DFT results

Crystal & Space group & Functional & Surface energy per unit area [J/m2] \\
\hline
UHf₄N₅(0001) slab & R-3m, no. 166 & DFT-r2SCAN & 2.40 \\